HSE06 predicts that a Ru_Ti center in rutile titania (#136) (total spin moment of 2 μB in the 0 charge state and 1 μB in the -1 charge state) (remark: depends on the cell's size; the host also self-traps holes; such barriers missed their lab check, and real ones can be far lower) has a classical capture barrier from the configuration-coordinate curves (hole capture at charge -1) of 0.72 eV and a Marcus capture barrier (hole capture at charge -1) of 0.72 eV.